| Crystal | Space group | Theory | Calculated minimum direct energy gap [eV] |
|---|---|---|---|
| Na2InI3 | Immm, No. 71 | PBEsol0 | 3.581 |
| LiYSe2 | R-3m, No. 166 | HSE06 | 3.618 |